Crystal	Case	Functional	Remark	Result
RuO4 adsorbed at the bare (110) facet of In0.5Ga0.5As	0.69 intact molecules per nm²	ωB97M-V//r2SCAN+rVV10	the same calculation in r2SCAN+rVV10 missed its lab check; the alloy is an ordered stand-in; a bond of the surface opens	Ead (negative values indicate attraction to the surface) -4.38 eV
Si-precovered Ir(111) (7.8 Si per nm²) with adsorbed IrCl3	surface cell area 1.03 nm²	RPBE//rev-vdW-DF2	the same calculation in rev-vdW-DF2 missed its lab check on clean surfaces; the surface itself rearranges; a pose with a barely broken bond is lower; an adsorbed state may be short-lived; it may split as it lands	adsorption energy, with more negative values meaning stronger binding -3.83 eV
CH4 on the clean rutile GeO2(110) surface	0.93 intact molecules per nm²	rev-vdW-DF2//r2SCAN+rVV10	depends on the slab's thickness	Ead (negative values indicate attraction to the surface) -0.23 eV
CO2 adsorbed on GaN(0001), with OH on three in four of the top Ga atoms and H2O on the rest	coverage 0.95 per nm², intact	r2SCAN+rVV10	not checked against measurements; the slab has an unscreened polarization field; the surface is metastable, as it has a lower form; at best metastable, as a reacted form is lower in r2SCAN+rVV10	Ead (negative values indicate attraction to the surface) -0.31 eV
SiH3(NMe2) adsorbed on α-cristobalite SiO2(101) with 4.9 Si-H per nm²	coverage 0.61 per nm², intact	ωB97M-V//r2SCAN+rVV10	not checked against measurements	Ead (negative values indicate attraction to the surface) -0.39 eV
Zr(NEtMe)4 adsorbed on hydroxylated wurtzite ZnO(0001), with 5.6 bridging OH per nm²	0.69 intact molecules per nm²	ωB97M-V//r2SCAN+rVV10	not checked against measurements; partly dissociated, with a bond stretched by over 18%; the slab has an unscreened polarization field; a bond of the surface opens	Ead (negative values indicate attraction to the surface) -2.98 eV
O-precovered Mo(110) (11.4 O per nm²) with adsorbed Mo(CH2CHCH2)4	surface cell area 1.75 nm²	RPBE//rev-vdW-DF2	the same calculation in rev-vdW-DF2 missed its lab check on clean surfaces; the layer has a lower arrangement that the search missed	adsorption energy, with more negative values meaning stronger binding 0.61 eV
Al(C2H5)Cl2 on the Al/Ru-terminated (110) surface of RuAl	-	RPBE//rev-vdW-DF2	the same calculation in rev-vdW-DF2 missed its lab check	adsorption energy, with more negative values meaning stronger binding -1.05 eV; formation energy w.r.t. Al(s) + CH4(g) + HCl(g) + H2(g) -1.55 eV
WO2F2 on Si-terminated tetragonal WSi2(112) with 4.8 preadsorbed O atoms per nm²	surface cell area 1.24 nm²	rev-vdW-DF2	this method missed its lab check on clean surfaces; the surface itself rearranges	adsorption energy, with more negative values meaning stronger binding -3.27 eV; change in adsorption energy relative to the clean surface (positive = weaker binding) -0.27 eV
TaI5 on the CH3-modified TaSi2(10-12) slab (silicon termination, initial CH3 surface density 6.5 per nm²)	surface cell area 1.53 nm²	optB88-vdW//rev-vdW-DF2	the same calculation in rev-vdW-DF2 missed its lab check on clean surfaces; the surface itself rearranges; an adsorbed state may be short-lived	adsorption energy, with more negative values meaning stronger binding -1.17 eV
AlCl3 adsorbed on the I-precovered Al-terminated θ-CuAl2(001) surface (6.8 I atoms/nm²)	surface cell area 1.46 nm²	rev-vdW-DF2	this method missed its lab check on clean surfaces; the surface itself rearranges	adsorption energy, with more negative values meaning stronger binding -0.74 eV
ZnEt2 adsorbed on fluorinated monoclinic ZrO2(001), with 7.5 bridging F per nm²	coverage 0.93 per nm², intact	ωB97M-V//r2SCAN+rVV10	not checked against measurements	Ead (negative values indicate attraction to the surface) -1.23 eV
RuF5 adsorbed on Ru/Si-terminated CsCl-type RuSi(110) precovered with 10.3 F per nm²	surface cell area 0.97 nm²	optB88-vdW//rev-vdW-DF2	the same calculation in rev-vdW-DF2 missed its lab check on clean surfaces; the surface itself rearranges; the layer rearranges into a lower form than its reference; an adsorbed state may be short-lived; the layer has a lower arrangement that the search missed; the search may have missed a lower arrangement of the layer; may include a further rebuilding of the surface; the layer is metastable	adsorption energy, with more negative values meaning stronger binding -4.21 eV
CoCp(CO)2 adsorbed on Ge(100)-(2×1), with one OH and one H on each dimer, and every OH on the same side of the row	0.78 intact molecules per nm²	r2SCAN+rVV10	not checked against measurements; at best metastable, as a reacted form is lower in r2SCAN+rVV10	Ead (negative values indicate attraction to the surface) -0.65 eV
GaMe3 adsorbed on β-Si3N4(0001) with 6.0 Cl and 6.0 NH per nm²	0.67 intact molecules per nm²	ωB97M-V//r2SCAN+rVV10	not checked against measurements; at best metastable, as a reacted form is lower in r2SCAN+rVV10	Ead (negative values indicate attraction to the surface) -0.42 eV
adsorbed Al(C2H5)Cl2 on Al-terminated Ni2Al3(10-11)	-	r2SCAN+rVV10//rev-vdW-DF2	the same calculation in rev-vdW-DF2 missed its lab check	adsorption energy, with more negative values meaning stronger binding -2.51 eV; formation energy w.r.t. Al(s) + CH4(g) + HCl(g) + H2(g) -3.18 eV
N2 adsorbed on a (111) rhodium surface already carrying 1.9 acetylacetonate groups per square nanometer	1.57 nm² cell, acac: acetylacetonate	RPBE//rev-vdW-DF2	the same calculation in rev-vdW-DF2 missed its lab check on clean surfaces	adsorption energy, with more negative values meaning stronger binding -0.09 eV
RuCp2 adsorbed on bare Pd(111)	coverage 0.95 per nm², intact	vdW-DF2	the same calculation in r2SCAN+rVV10 missed its lab check; partly dissociated, with a bond stretched by over 18%	Ead (negative values indicate attraction to the surface) -0.29 eV
Ru(dmpd)2 adsorbed on Ru(10-11)	dmpd: 2,4-dimethylpentadienyl	optB88-vdW//rev-vdW-DF2	the same calculation in rev-vdW-DF2 missed its lab check	adsorption energy, with more negative values meaning stronger binding -1.81 eV
CH4 adsorbed on bare amorphous HfO2	coverage 0.84 per nm², intact	r2SCAN+rVV10	not checked against measurements; one small patch, and a learned potential made the glass	Ead (negative values indicate attraction to the surface) -0.46 eV
aniline adsorbed on bare tetragonal SrTiO3(001), SrO-ended	coverage 0.83 per nm², intact	ωB97M-V//r2SCAN+rVV10	the real surface's reconstruction is left out	Ead (negative values indicate attraction to the surface) -0.94 eV
HCl adsorbed on the H-precovered (2.6 nm⁻²), Ni/Si-terminated NiSi(111) surface	surface cell area 1.16 nm²	optB88-vdW//rev-vdW-DF2	the same calculation in rev-vdW-DF2 missed its lab check on clean surfaces	adsorption energy, with more negative values meaning stronger binding -0.26 eV; change in adsorption energy relative to the clean surface (positive = weaker binding) 0.05 eV
HCHO adsorbed on the Al/Cu-terminated (001) surface of η2-CuAl, indexed with b < c < a	-	optB88-vdW//rev-vdW-DF2	the same calculation in rev-vdW-DF2 missed its lab check	adsorption energy, with more negative values meaning stronger binding -2.32 eV; reaction energy to form it from the gases CH4, H2O and H2 -0.05 eV
CoCl2 adsorbed on the Cl-precovered (6.6 nm⁻²), Al/Co-terminated CoAl(110) surface	surface cell area 0.91 nm²	rev-vdW-DF2	this method missed its lab check on clean surfaces	adsorption energy, with more negative values meaning stronger binding -2.02 eV
SiCl4 adsorbed on Co/Si-terminated CoSi(100) precovered with 20.5 Co per nm²	1.17 nm² cell	optB88-vdW//rev-vdW-DF2	the same calculation in rev-vdW-DF2 missed its lab check on clean surfaces	adsorption energy, with more negative values meaning stronger binding -0.70 eV; change in adsorption energy relative to the clean surface (positive = weaker binding) 0.02 eV
InMe3 adsorbed on Si(111), with one F on each top Si atom	coverage 0.87 per nm², intact	HSE06-D3//r2SCAN+rVV10	not checked against measurements; an idealized termination	Ead (negative values indicate attraction to the surface) -0.42 eV
pyridine adsorbed on bare diamond(100), with symmetric dimers (2×1)	0.99 intact molecules per nm²	ωB97M-V//r2SCAN+rVV10	the same calculation in r2SCAN+rVV10 missed its lab check	Ead (negative values indicate attraction to the surface) -6.32 eV
Si2H6 adsorbed on fluorinated bixbyite In2O3(111) with 3.4 bridging F per nm²	0.56 intact molecules per nm²	RPBE-D3//r2SCAN+rVV10	not checked against measurements; at best metastable, as a reacted form is lower in r2SCAN+rVV10; a bond of the surface opens	Ead (negative values indicate attraction to the surface) -0.28 eV
MoF6 adsorbed at the bare (110) facet of GaAs	0.74 intact molecules per nm²	rev-vdW-DF2//r2SCAN+rVV10	the same calculation in r2SCAN+rVV10 missed its lab check	Ead (negative values indicate attraction to the surface) -0.61 eV
H2O2 adsorbed at the bare (111) facet of Cu2O	0.81 intact molecules per nm²	ωB97M-V//r2SCAN+rVV10	at best metastable, as a reacted form is lower in r2SCAN+rVV10	Ead (negative values indicate attraction to the surface) -1.29 eV
MoCl5 adsorbed at 3.2 N(CH3)2 nm⁻² precoverage on the Si-terminated tetragonal MoSi2(112) surface	surface cell area 1.24 nm²	RPBE//rev-vdW-DF2	the same calculation in rev-vdW-DF2 missed its lab check on clean surfaces	adsorption energy, with more negative values meaning stronger binding 0.18 eV
Nb(CH3)3Cl2 adsorbed on Si-terminated NbSi2(10-12) precovered with 5.2 I per nm²	1.53 nm² cell	RPBE//rev-vdW-DF2	the same calculation in rev-vdW-DF2 missed its lab check on clean surfaces	adsorption energy, with more negative values meaning stronger binding 0.21 eV